Simulation summary

[rSCAN] AuLi₂Cl (space group Fm3̄m, no. 225): calculated E_g = 1.22 eV
[r2SCAN+rVV10] Bi4As2S3 (space group P-3m1): calculated E_g = 0.78 eV
[B3LYP] Mg₂FeH₆ (dimagnesium iron hexahydride) (space group Fm3̄m, no. 225): calculated E_g = 4.58 eV
[HISS] Ti2ZnN (space group C2/m): calculated E_g = 0.00 eV